First-principles data

## LaMg2Ga4 (Immm)
r²SCAN results
bulk modulus: 61 GPa

## Co8TiZr3 (R3m)
r²SCAN results
bulk modulus: 168 GPa

## VZn6 (Fm-3m)
r²SCAN results
bulk modulus: 91 GPa

## BiMgF5 (C2/c)
r²SCAN results
bulk modulus: 76 GPa

## CaFe4Sn6 (I-42m)
r²SCAN results
bulk modulus: 64 GPa

## AlGa6 (P4/mmm)
r²SCAN results
bulk modulus: 61 GPa

## Ba2SrCaS4 (P2/m)
r2SCAN+rVV10 results
bulk modulus: 52 GPa

## Cr8Cu3MgSe16 (R3m)
r²SCAN results
bulk modulus: 77 GPa

## ORhSbY (P4/nmm)
r²SCAN results
bulk modulus: 94 GPa

## ZrSi64 (P-43m)
r²SCAN results
bulk modulus: 96 GPa

## Ca2LuO6Ru (P21/c)
r²SCAN results
bulk modulus: 160 GPa

## PtRh5 (Cmmm)
r²SCAN results
bulk modulus: 281 GPa

## C9H18S2Te (P21)
r2SCAN+rVV10 results
bulk modulus: 12 GPa

## cementite-type PPd3
r²SCAN results
bulk modulus: 161 GPa

## Ba2Mn3O18Se6 (P21/c)
r2SCAN+U results
bulk modulus: 48 GPa

## C10H10ClNO (P21)
r2SCAN+rVV10 results
bulk modulus: 14 GPa

## MgSr2Zn2 (Immm)
r²SCAN results
bulk modulus: 30 GPa

## Hf3ZrGa2 (Fmm2)
r²SCAN results
bulk modulus: 122 GPa

## zinc hexafluorosilicate (ZnSiF6) (R-3)
r²SCAN results
bulk modulus: 39 GPa

## InNi2Y2 (P4/mbm)
r²SCAN results
bulk modulus: 87 GPa

## SrMgCu2Ga2 (P-3m1)
r²SCAN results
bulk modulus: 64 GPa

## Cd2Y (P6/mmm)
r²SCAN results
bulk modulus: 62 GPa

## Ga2Sr3Zn2 (C2/m)
r²SCAN results
bulk modulus: 33 GPa

## AgScS2 (P-3m1)
r²SCAN results
bulk modulus: 78 GPa